Task: estimate the HSEsol result for monoclinic SrMg₁₅Te₈S₈ (space group C2, no. 5).
Answer: magnetization M 0.0 μB per atom

Q: What does HSE06 give for orthorhombic oxygen difluoride (space group Pnma, no. 62)?
A: The calculated smallest direct band-gap energy Eg,dir is 5.63 eV.

Task: estimate the r2SCAN result for the tetragonal Cu₃Au₂ (121) surface (space group P4/m, no. 83).
Answer: r²SCAN ΔE_ads(F) -0.378 eV

Q: What does r2SCAN give for triclinic Ag₁₆Ge₇RuO₂₄ (space group P1, no. 1)?
A: The B0 is 84 GPa.

Task: estimate the r2SCAN result for monoclinic Bi₄MgO₉ (space group P2/c, no. 13).
Answer: modulus of rigidity 36 GPa and Young's modulus 96 GPa

Task: estimate the PBEsol result for the A15 V₃As (321) surface (space group Pm3̄n, no. 223).
Answer: surface energy σ 2.6 J/m^2

Task: estimate the r2SCAN result for the tetragonal Mn₄Ni₁₅Sb (001) surface (space group P4/mmm, no. 123).
Answer: r²SCAN ΔE_ads(H) -0.425 eV, r2SCAN Ead(CO) -1.40 eV and r²SCAN adsorption energy difference ΔE_H − ΔE_CO 0.98 eV

Task: estimate the r2SCAN result for orthorhombic La₃Au₄Al₄ (space group Immm, no. 71).
Answer: V/N 22 Å³/atom